Simulation summary

Within r2SCAN, Ti2FeAs (P21/m) is found to have an elastic modulus c$_{11}$ of 253 GPa, an elastic modulus c$_{12}$ of 90.2 GPa, an elastic modulus c$_{13}$ of 72.9 GPa, an elastic modulus c$_{22}$ of 162 GPa, an elastic modulus c$_{23}$ of 141 GPa and an elastic modulus c$_{33}$ of 162 GPa.

Ni$_{12}$PtSb$_{3}$ (nickel platinum antimonide) (P4/mmm) was studied in r2SCAN, where its Ni 3d PDOS per atom integrated over occupied states equals 8.9, its E$_{F}$-referenced center of mass of the occupied Ni 3d partial DOS equals -1.97 eV, its Pt 5d PDOS per atom integrated over occupied states equals 9.1, its E$_{F}$-referenced center of mass of the occupied Pt 5d partial DOS equals -3.77 eV, its Sb 5s PDOS per atom integrated over occupied states equals 1.6 and its E$_{F}$-referenced center of mass of the occupied Sb 5s partial DOS equals -11.04 eV.

Within r2SCAN, Nb3RhN (Cmcm) is found to have a principal component of the electric field gradient at the rhodium site of 10.1 ×10²¹ V/m², a Rh-site field-gradient asymmetry parameter of 0.77, a principal component of the electric field gradient at the nitrogen site of 0.55 ×10²¹ V/m², a N-site field-gradient asymmetry parameter of 0.81, a N quadrupolar coupling constant C$_{Q}$ (absolute value) of 0.273 MHz and a highest pure quadrupole resonance frequency of nitrogen of 0.260 MHz.

Within r²SCAN+rVV10, InOCl (Pmmn) is found to have a hole density-of-states effective mass of 6.1 m0, an effective density of states in the valence band at room temperature of 3.8e+20 cm^-3 and a ΔE(VB1–VB2) of 0.00 eV.